Simulation summary

formula & symmetry & theory & result \\
\hline
Eu2CmTaO6 & P21/c & DFT-r2SCAN & average Bader volume of Eu 17.8 Å^3; ⟨V_Bader⟩(Cm) 16.9 Å^3; average Bader volume of Ta 9.1 Å^3; average Bader volume of O 13.8 Å^3 \\
Bi2ZnF12 & P-1 & r2SCAN+rVV10 & zz component of the Bi electric-field-gradient tensor in its principal axis system 13.1 ×10²¹ V/m²; EFG asymmetry parameter η at the Bi site 0.36; Bi NQCC (absolute value) 134 MHz; Bi NQR frequency ν_NQR (highest line) 22.1 MHz; zz component of the Zn electric-field-gradient tensor in its principal axis system -1.22 ×10²¹ V/m²; EFG asymmetry parameter η at the Zn site 0.73 \\